{"formula": "C₂H₂(a) → CHC(a) + H(a) on the Al-terminated (110) face of Al₃Ta", "xc": "rev-vdW-DF2", "remark": "this method missed its lab check", "activation barrier relative to the adsorbed reactant [eV]": 1.23, "transition-state energy referenced to the vapour-phase reactant [eV]": -0.55}
{"formula": "monoclinic gallium(III) oxide", "case": "C-H pair (C_O–Hᵢ), net charge +3, at the O lattice position having 3 Ga atoms 1.84 to 1.94 Å away", "xc": "r²SCAN", "remark": "such values missed their lab check", "mean initial-state O 1s binding energy shift of 2 atoms at 1.9 Å from the defect centre, relative to the pristine crystal [eV]": 2.40, "mean initial-state O 1s binding energy shift of 2 atoms at 2.6 Å from the defect centre, relative to the pristine crystal [eV]": 1.13, "O 1s binding energy shift relative to defect-free bulk in the initial-state approximation (single atom 2.9 Å from the defect centre) [eV]": 1.49, "O 1s binding energy shift relative to defect-free bulk in the initial-state approximation (single atom 3.2 Å from the defect centre) [eV]": 0.80, "mean initial-state O 1s binding energy shift of 2 atoms at 3.4 Å from the defect centre, relative to the pristine crystal [eV]": 1.12}
{"formula": "gas-phase reaction GaEt3(NH2Me) → GaEt3 + MeNH2", "xc": "ωB97M(2)//PBE0-D3(BJ)", "remark": "this method missed its lab check", "bond dissociation enthalpy at 298 K [kJ/mol]": 82.7}
{"formula": "amorphous-phase In₂O₃", "case": "In atom (bonded to 6 O; 2.78 Å from the defect) at interstitial H (charge -1; as a hydroxyl; nearest metals In at 2.7 Å, In at 2.7 Å, In at 2.8 Å, In at 3.0 Å and In at 3.1 Å)", "xc": "LAK on r2SCAN geometries", "remark": "such values missed their lab check, which had only other elements; a learned potential made the glass; it may ionize in a larger cell; metals trap two of the electrons, and in HSE06 such forms are almost never as stable as charge +1", "¹¹⁵In C_Q [MHz]": -222}
{"formula": "Σ3 (111) symmetric tilt grain boundary about the [11̄0] axis in CsCl-type RuAl, with Cl substituting for Al", "case": "areal solute density 3.24 atoms/nm²", "xc": "r2SCAN + Landauer transport", "remark": "this method missed its lab check on pure metals' clean boundaries; may not be converged; the boundary changed form in its last relaxation", "increase in resistance-area product over the clean boundary [fΩ m²]": 0.070, "specific resistance [fΩ m²]": 1.57, "electron reflection coefficient R (mean) [%]": 68.5, "Landauer–Büttiker conductance per unit area [×10¹⁵ S/m²]": 0.4362}
{"formula": "gas-phase dissociation Co(CO)2(NO)(NCMe) → Co(CO)2(NCMe) + NO", "case": "NCMe: acetonitrile", "xc": "r2SCAN-D4//ωB97X-D3(BJ)", "remark": "not checked against measurements", "0 K bond dissociation energy [eV]": 2.41}
{"formula": "titanium disilicide", "sg": "Cmcm, #63", "case": "randomly placed interstitial O atoms, 3.0 for every 100 atomic sites of the perfect crystal", "xc": "GGA-PBEsol", "rms displacement u_rms of atoms from their lattice sites [Å]": 0.11, "largest principal strain against the perfect crystal at equal volume (in any cell, uncertain by up to 2 points) [%]": 0.9, "average CN (interstitial–Si)": 1.8, "average CN (interstitial–Ti)": 3}
{"formula": "amorphous SiO2 with 4.1 OH per nm²", "case": "reaction O-H* + Ru(EtCp)2 → O-Ru(EtCp)* + EtCpH (Ru(EtCp)2 = bis(ethylcyclopentadienyl)ruthenium) at a full inhibitor layer of acetic acid (bound by AcOH + OH* → C2H3O2* + H2O; 3.4 per nm²), less one molecule per cell,, 1.45 nm² cell", "xc": "optB88-vdW//r2SCAN+rVV10", "remark": "not checked against measurements; one patch of a glass that a learned potential made; the slab has a lower form", "apparent activation energy relative to the separated reactants [eV]": 0.74, "barrier height measured from the adsorbed state [eV]": 1.77, "reaction energy from the separated reactants to the adsorbed products [eV]": 0.02, "E(separated products) − E(separated reactants) [eV]": 1.40}
{"formula": "pristine Ru(0001)", "case": "dichlorobis(cyclopentadienyl)hafnium adsorbed on a full inhibitor layer of (dimethylamino)trimethylsilane (bound by SiMe3(NMe2) → SiC5H14N* + ½ H2; 1.9 per nm²), less one molecule per cell,, lateral cell area 1.57 nm², under 10 Pa of gas", "xc": "transition-state theory on r2SCAN+rVV10", "remark": "not checked against measurements; with estimated vibrations", "log10 of the fractional coverage of physisorbed or chemisorbed intact molecules in equilibrium with the gas at 250 °C, not counting reactions": 0.0}
{"formula": "Σ59 (553)[1-10] symmetric tilt grain boundary in fcc Cu", "xc": "r2SCAN + Landauer transport", "remark": "this method missed its lab check", "specific resistance [fΩ m²]": 0.211, "electron reflection coefficient R (mean) [%]": 19.3, "Landauer–Büttiker conductance per unit area [×10¹⁵ S/m²]": 0.9127}
{"formula": "single H substituting for one O in amorphous In–Ga oxide of composition In:Ga = 1:1", "case": "q = -1, H–Ga = 1.60 and 1.97 Å, nearest O at 2.47 Å from H", "xc": "r²SCAN", "remark": "a learned potential made the glass; this method's wavenumbers just missed their lab check", "highest-frequency H vibrational mode (harmonic) [cm-1]": 1762, "Bader charge of the hydrogen atom [e]": -0.48}
{"formula": "an isolated pair of neutral S and Ag atoms", "case": "lowest electronic state found, relative to the separate atoms", "xc": "scalar-relativistic MP2", "remark": "not checked against measurements", "interaction energy at a separation of 1.2 Å [eV]": 41.15, "interaction energy at a separation of 1.3 Å [eV]": 25.58, "interaction energy at a separation of 1.4 Å [eV]": 15.49, "interaction energy at a separation of 1.5 Å [eV]": 8.917, "interaction energy at a separation of 1.6 Å [eV]": 4.609, "interaction energy at a separation of 1.8 Å [eV]": 0.044}
{"formula": "the reaction MoF5(g) + 13/2 SiH2I2(g) → MoSi2(s) + 5/4 SiF4(g) + 13/4 SiI4(g) + 13/2 H2(g)", "xc": "ωB97M-V with measured sublimation enthalpies and rev-vdW-DF2's formation energy of the solid", "remark": "this method missed its lab check", "enthalpy of reaction at 298 K [eV]": -8.86}
{"formula": "polar o-HfO₂ with 6.25% of the cations replaced by Ti", "case": "coherent with the (001) plane of the polar phase at -2% biaxial strain, in its own most stable orientation, one SQS supercell (Hf₃₀Ti₂O₆₄)", "xc": "GGA-PBEsol", "remark": "not checked against measurements", "energy relative to the polar orthorhombic Pca2_1 film [meV per formula unit]": -20.6}
{"formula": "YCd₃", "sg": "Fm3̄m, #225", "case": "structure optimized with r2SCAN", "xc": "HSE", "ballistic conductance per unit area across the (001) plane [×10¹⁵ S/m²]": 0.452, "ballistic conductance per unit area across the (110) plane [×10¹⁵ S/m²]": 0.481, "ballistic conductance per unit area across the (111) plane [×10¹⁵ S/m²]": 0.516}
{"formula": "gas-phase DEA reaction NbH₅ + e⁻ → NbH₄ + H⁻", "xc": "r2SCAN-D4//ωB97X-D3(BJ)", "remark": "not checked against measurements", "thermodynamic threshold energy at 0 K [eV]": 1.71}
{"formula": "CH₂C* → CH₂* + C* on Al/Ni-terminated NiAl(110)", "xc": "r2SCAN+rVV10//rev-vdW-DF2", "remark": "the same calculation in rev-vdW-DF2 missed its lab check", "activation barrier relative to the adsorbed reactant [eV]": 1.67}
{"formula": "the reaction NH2NH* → NH2* + NH* on N-terminated ε-TaN(10-11)", "xc": "harmonic transition-state theory on RPBE//rev-vdW-DF2", "log10(kf/s⁻¹) at 200 °C": 11.9, "log10(kf/s⁻¹) at 300 °C": 12.2, "log10(kf/s⁻¹) at 400 °C": 12.4, "log10 of the reverse reaction rate per site in s⁻¹ at unit coverages and 300 °C": -15.4}
{"formula": "ClF₃ on clean α-Al₂O₃(0001)", "case": "adsorbed as the whole molecule, 0.73 per square nanometre", "xc": "r2SCAN+rVV10", "remark": "not checked against measurements; at best metastable, as a reacted form is lower in r2SCAN+rVV10", "E_ads (negative for stable adsorption) [eV]": -1.26}
{"formula": "the gas-phase dissociative ionization e⁻ + GeOF2 → GeF2 + O⁺ + 2 e⁻", "xc": "CCSD(T)//ωB97X-D3(BJ)", "remark": "not checked against measurements", "thermodynamic threshold energy at 0 K [eV]": 16.53}
{"formula": "gas-phase reaction [MnBr2]2 → 2 MnBr2", "xc": "a collision-limit estimate on ωB97M-V//PBE0-D3(BJ)", "remark": "not checked against measurements; spin-contaminated; a ground state's spin is unsure", "common logarithm of an upper bound on the high-pressure-limit rate constant in s⁻¹ at 200 °C": 1.8, "common logarithm of an upper bound on the high-pressure-limit rate constant in s⁻¹ at 300 °C": 4.7, "common logarithm of an upper bound on the high-pressure-limit rate constant in s⁻¹ at 400 °C": 6.7}
{"formula": "monoclinic polymorph of Hf₀.₂₅Zr₀.₇₅O₂ (space group P21/c)", "case": "zero stress, one Zr₂₄Hf₈O₆₄ special quasirandom structure (SQS)", "xc": "r2SCAN+rVV10", "remark": "not checked against measurements", "tr(ε∞)/3": 4.82}
{"formula": "clean monoclinic ZrO₂(1̄11) slab", "case": "surface Zr atom (bonded to 6 O, and to O of the adsorbate; 1.3 Å below the adsorbate-free surface's top heavy atom) beside intact adsorbed iPrOH, surface coverage 0.75 nm⁻²", "xc": "PBEsol ΔSCF on r2SCAN+rVV10 geometries", "remark": "its lab check passed, but had no case like this; less sure for a transition metal in a compound", "Zr 3d5/2 chemical shift referenced to the substrate's own Zr 3d5/2 line [eV]": 0.03}
{"formula": "splitting of the silicon–hydrogen bond of SiH(GeH₃)F–H (a cluster mimicking SiGe) by the OH⁻ anion in water", "case": "extra explicit waters: 3, etchant: 1 M, mechanism: associative", "xc": "ωB97M-V/C-PCM//B3LYP-D4", "remark": "this method missed its lab check", "G_rel of the reactant complex (RC) at 25 °C, with the infinitely separated reactants set to zero [kJ/mol]": 43.8, "ΔG of the first intermediate (adduct) vs. separated reactants at 25 °C [kJ/mol]": -31.3, "relative Gibbs energy ΔG of INT2 (bond cleaved, incoming group bound to the central atom, 25 °C, separated reactants as zero) [kJ/mol]": 18.3, "G(product complex) − G(separated reactants) at 25 °C [kJ/mol]": -106.8}
{"formula": "baddeleyite-type hafnia", "case": "In-N pair (In_Hf–N_O), defect charge +4, O site with CN = 3, C1 point symmetry", "xc": "r²SCAN", "remark": "the structure may be metastable in r2SCAN", "average distance between the defect N atom and 2 neighboring O atoms [Å]": 1.268, "total magnetic moment (spin contribution) [μB]": 0}
{"formula": "β-ZrF₄ (1̄11) surface", "case": "reaction Zr* + NH3(g) → Zr(NH3)* at a top Zr atom (originally bonded to 6 F), A = 1.80 nm² per surface cell", "xc": "r2SCAN+rVV10", "remark": "not checked against measurements; a state may be metastable", "ΔE_rxn for the ligand-uptake step [eV]": -1.26}
{"formula": "H₁₂Si₁₀₈ model of a-Si:H with 10% H", "case": "reaction Si-H + H2O → Si-OH + H2 of one molecule with one Si-H bond, mean value for 3 representative bonds", "xc": "r2SCAN on r2SCAN+rVV10 geometries", "remark": "the same calculation in r2SCAN+rVV10 missed its lab check on reaction energies; a learned potential made the glass; some cells of the glass have a lower form", "reaction energy (relative to the gas-phase molecule and pristine glass, by-product in the gas phase, negative if exothermic) [eV]": -0.50}
{"formula": "dissociation of adsorbed Al(Me-amd)(CH₃)₂ into adsorbed Al(CH₃)₂ and adsorbed Me-amd on the Al/Ir-terminated (110) surface of IrAl", "case": "Me-amd: N,N'-dimethylacetamidinate", "xc": "rev-vdW-DF2", "remark": "this method missed its lab check", "activation barrier relative to the adsorbed reactant [eV]": 0.17, "transition-state energy referenced to the vapour-phase reactant [eV]": -1.81}
{"formula": "reaction Rh(MeCp)(chd)* → Rh(chd)* + (MeCp)* on Rh(211)", "case": "chd: 1,3-cyclohexadiene", "xc": "RPBE//rev-vdW-DF2", "remark": "no saddle, as the path falls straight to the products", "proposed-path barrier height above the adsorbed initial state [eV]": 0.03, "apparent barrier along the proposed path, referenced to the gas-phase reactant [eV]": -0.04}
{"formula": "the gas-phase dissociative ionization e⁻ + BMe(NMe2) → B(NMe2) + CH3⁺ + 2 e⁻", "xc": "r2SCAN-D4//ωB97X-D3(BJ)", "remark": "not checked against measurements", "thermodynamic threshold energy at 0 K [eV]": 13.24}
{"formula": "gas-phase bond fission of MoBr₂(CO) yielding MoBr(CO) + Br", "xc": "B2GP-PLYP-D3(BJ)//ωB97X-D3(BJ)", "remark": "not checked against measurements", "0 K bond dissociation energy [eV]": 3.04}
{"formula": "Mo(HN(CH3)2)(N(CH3)2)3N adsorbed on Mo/N-terminated β-Mo2N(001)", "xc": "rev-vdW-DF2", "remark": "some starts fell apart, so it may be short-lived", "smallest bond length between Mo of the adsorbate and N of the surface [Å]": 2.11, "shortest Mo_ads–Mo_surf distance [Å]": 2.58, "smallest bond length between N of the adsorbate and Mo of the surface [Å]": 1.76, "maximum Mo–N bond distance in the adsorbate [Å]": 2.45, "maximum C–N bond distance in the adsorbate [Å]": 1.49}